Computed values

[DFT (PBEsol)] Ga2AlBAs4 (space group I-42m) (remark: doubtful): total (electronic + ionic) dielectric constant = 14